Computed values

Formula	Symmetry	Case	Functional	Remark	Result
LiLaP₄O₁₂	C2/c	-	DFT (r2SCAN)	-	wavenumber of the highest-lying longitudinal polar phonon 1328 cm⁻¹
ZnSiP	Cm	at 600 K	r²SCAN+rVV10	-	frequency ω at which the normalized cumulative κL reaches 50% 122 cm⁻¹; frequency ω at which the normalized cumulative κL reaches 90% 217 cm⁻¹
Ag₂SiS₃	Cc	-	DFT (r2SCAN)	-	E_form -0.46 eV per atom
Si₂Te	Cmcm	-	r²SCAN + spin-orbit coupling	The undoped crystal's own electrons and holes change the coefficient by 10 μV/K or more up to 10²⁰ per cm³ at 300 K, up to 10²⁰ at 600 K and up to 10²⁰ at 900 K, and the second set's often at heavier doping and lower temperature too. Those values, of which some even have their sign reversed, hang on the overlap, and on giving electrons and holes the same relaxation time. r2SCAN can close a real gap. HSE06 gives these bands a gap of 0.05 eV	undoped c-axis Seebeck coefficient at room temperature -17 μV K⁻¹; undoped c-axis Seebeck coefficient at 600 K -96 μV K⁻¹; undoped c-axis Seebeck coefficient at 900 K -160 μV K⁻¹
CdBeS2	Pna21	at 600 K	DFT (r2SCAN)	-	frequency ω at which the normalized cumulative κL reaches 50% 38 cm⁻¹; frequency ω at which the normalized cumulative κL reaches 90% 84 cm⁻¹
AgAuO₂	P2₁/c	-	HSE06 + spin-orbit coupling	-	intrinsic charge-carrier density (ni, 900 K) 2.1e+15 cm^-3
tetragonal Na₂CoP₂O₇	-	-	hybrid DFT (HSE06)	-	optical permittivity ε_opt 2.41; refractive index n 1.55; birefringence 0.087; below-gap reflectance 0.047; electronic polarizability αe 11.8 Å³ per formula unit
In₄Se₃	Pnnm	-	r²SCAN+rVV10	-	root-mean-square displacement of In along one axis at 0 K 0.047 Å; root-mean-square displacement of Se along one axis at 0 K 0.047 Å